DFT (r2SCAN) gives Ru at the Rh(111)/TiN(111) coincidence interface with Ti-terminated TiN (1.00 nm² of interface per solute atom, surface cell ratio 16:13, relative rotation 13.9°, residual TiN strain -0.4% / -0.4%) (remark: not checked against measurements; an idealized interface, with no sites tried inside the TiN; the conductor would break within itself first) a solute segregation energy to the free TiN fracture surface relative to a substitutional site in bulk Rh (negative if bound) of 0.22 eV.